| Compound | Symmetry | System | Functional | Remark | E − E(parallel-spin start) [meV per Co atom] |
|---|---|---|---|---|---|
| Mg2CoCu3O6 | Pm, no. 6 | uud state | r²SCAN | doubtful | -55.66 |